Simulation summary

## Ti2WAl9 (Fmmm)
r²SCAN results
volume: 15 Å³/atom